V_Mo⁰ (next to 6 S) in NbMo3S7Se in Cm, #8 (24-atom cell, chemical potentials of the pure elements) was studied in BEEF-vdW (remark: doubtful: it includes the strain energy of another functional's geometry), where its formation enthalpy equals 4.80 eV.

A neutral N vacancy (site 3 of 4) in ScAlN2 in P2/m (32-atom cell, from the pure elements) was studied in PET-OMat-S (machine-learned potential), where its formation enthalpy equals 3.62 eV.

Within WC, As_In⁰ in InGa2AlAs4 in Pmm2, #25 (32-atom cell, chemical potentials of the pure elements) (remark: doubtful: it includes the strain energy of another functional's geometry) is found to have a formation enthalpy of 1.62 eV.

A neutral Se-on-S antisite (next to 3 Ta) in HfTaS2Se2 in P3m1 (24-atom cell, from the pure elements) was studied in optB88-vdW (remark: doubtful: it includes the strain energy of another functional's geometry), where its formation enthalpy equals 0.64 eV.

Within r2SCAN+SOC, v_V⁰ (next to 2 Ru and 6 V) in V7Ru in Im-3m, #229 (32-atom cell, Ru-rich growth conditions) (remark: doubtful: it includes the strain energy of another functional's geometry) is found to have a formation enthalpy of 2.88 eV.

Within AM05, V_P⁰ (site 3 of 6) in Al7P6As in R3m, #160 (56-atom cell, chemical potentials of the pure elements) (remark: doubtful: it includes the strain energy of another functional's geometry) is found to have a formation enthalpy of 3.96 eV.

V_O⁰ in SrB2PbO6 in R-3, #148 (40-atom cell, chemical potentials of the pure elements) was studied in r²SCAN, where its formation enthalpy equals 3.18 eV.

Within DFT-LDA, O_i⁰ in Sr3Ta4O12 in Im-3, #204 (38-atom cell, chemical potentials of the pure elements) (remark: doubtful: it includes the strain energy of another functional's geometry) is found to have a formation enthalpy of -2.39 eV.